{"compound": "LuTaGe4", "space_group": "Amm2, orthorhombic", "method": "HSE06", "enthalpy of formation [eV atom⁻¹]": -0.36}
{"compound": "wurtzite-stannite Cu2HgSiS4", "method": "r2SCAN", "enthalpy of formation [eV atom⁻¹]": -0.51}
{"compound": "ScHfAu2", "space_group": "Fm-3m, cubic", "method": "vdW-DF3-opt2", "enthalpy of formation [eV atom⁻¹]": -0.63}
{"compound": "YMg5Pd3Zn3", "space_group": "Imm2, orthorhombic", "method": "PET-OMat-S (machine-learned potential)", "enthalpy of formation [eV atom⁻¹]": -0.43}
{"compound": "Ni2Ag3", "space_group": "R-3m, rhombohedral", "method": "LDA", "remark": "doubtful: it includes the strain energy of another functional's geometry", "enthalpy of formation [eV atom⁻¹]": 0.31}
{"compound": "CsRbTe", "space_group": "P4/nmm, tetragonal", "method": "PET-OMAD-S (machine-learned potential)", "enthalpy of formation [eV atom⁻¹]": -1.01}
{"compound": "Ni2CuIn3", "space_group": "Cmmm, orthorhombic", "method": "MACE-MPA-0 (machine-learned potential)", "enthalpy of formation [eV atom⁻¹]": -0.13}
{"compound": "Rb3AuI2", "space_group": "I4/mmm, tetragonal", "method": "rev-vdW-DF2", "enthalpy of formation [eV atom⁻¹]": -1.26}
{"compound": "ordered SnS1.5Se0.5", "space_group": "Imm2, orthorhombic", "method": "mBEEF", "remark": "doubtful: it includes the strain energy of another functional's geometry", "enthalpy of formation [eV atom⁻¹]": -0.39}
{"compound": "AgZnPO4", "space_group": "I-4, tetragonal", "method": "SevenNet-0 (machine-learned potential)", "enthalpy of formation [eV atom⁻¹]": -1.66}
{"compound": "InAl5AsSb5", "space_group": "P3m1, trigonal", "method": "PET-OMat-S+D3(BJ) (machine-learned potential)", "enthalpy of formation [eV atom⁻¹]": -0.09}
{"compound": "Mg4ZnCdO6", "space_group": "C2/m, monoclinic", "method": "LDA", "enthalpy of formation [eV atom⁻¹]": -2.31}
{"compound": "KRb2TlCl6", "space_group": "R-3", "method": "r2SCAN", "enthalpy of formation [eV atom⁻¹]": -1.74}
{"compound": "Cd4ZnSe5", "space_group": "R-3m", "method": "MACE-MPA-0 (machine-learned potential)", "enthalpy of formation [eV atom⁻¹]": -0.47}
{"compound": "Sr2H4SeS3", "space_group": "Cm, monoclinic", "method": "PET-MAD-S 1.6+D3(BJ) (machine-learned potential)", "enthalpy of formation [eV atom⁻¹]": -1.07}
{"compound": "HfReSi", "space_group": "P-62m, hexagonal", "method": "BLYP", "remark": "doubtful: it includes the strain energy of another functional's geometry", "enthalpy of formation [eV atom⁻¹]": -0.58}
{"compound": "MgCu2Ga", "space_group": "Fm-3m, cubic", "method": "PBEsol", "enthalpy of formation [eV atom⁻¹]": -0.15}
{"compound": "LiNaHgF6", "space_group": "P312, trigonal", "method": "SOGGA", "enthalpy of formation [eV atom⁻¹]": -1.67}
{"compound": "LaZnSi3", "space_group": "I-4m2, tetragonal", "method": "PBEsol", "enthalpy of formation [eV atom⁻¹]": -0.32}
{"compound": "Pd4Zn2AgSn", "space_group": "P4/mmm, tetragonal", "method": "r²SCAN+SOC", "enthalpy of formation [eV atom⁻¹]": -0.41}
{"compound": "RbSrIrH6", "space_group": "F-43m, cubic", "method": "r2SCAN", "enthalpy of formation [eV atom⁻¹]": -0.60}
{"compound": "BaCaY4O8", "space_group": "F-43m, cubic", "method": "MACE-MPA-0 (machine-learned potential)", "enthalpy of formation [eV atom⁻¹]": -3.44}
{"compound": "Ti2CoP", "space_group": "Amm2, orthorhombic", "method": "PBEsol", "enthalpy of formation [eV atom⁻¹]": -0.91}
{"compound": "TiRh2NiB", "space_group": "P4/mmm, tetragonal", "method": "HSE06", "enthalpy of formation [eV atom⁻¹]": -0.58}
{"compound": "BaCuSb", "space_group": "P-6m2, hexagonal", "method": "rSCAN", "enthalpy of formation [eV atom⁻¹]": -0.81}
{"compound": "MoPd", "space_group": "Pmma", "method": "r2SCAN", "enthalpy of formation [eV atom⁻¹]": 0.01}
{"compound": "MgTiF6", "space_group": "Fm-3m, cubic", "method": "PBEsol", "enthalpy of formation [eV atom⁻¹]": -3.51}
{"compound": "LuIrCoIn", "space_group": "F-43m", "method": "optB86b-vdW", "enthalpy of formation [eV atom⁻¹]": -0.39}
{"compound": "La2CuAsS5", "space_group": "Ima2, orthorhombic", "method": "r2SCAN", "enthalpy of formation [eV atom⁻¹]": -1.53}
{"compound": "BaCu2HfTe4", "space_group": "I222", "method": "rMS-RPBEl", "enthalpy of formation [eV atom⁻¹]": -0.66}
{"compound": "ordered Sc0.4Ga0.6N", "space_group": "Imm2, orthorhombic", "method": "PBEsol", "enthalpy of formation [eV atom⁻¹]": -0.98}
{"compound": "TaIr2Ga", "space_group": "I4/mmm", "method": "RPA@r²SCAN", "enthalpy of formation [eV atom⁻¹]": -0.64}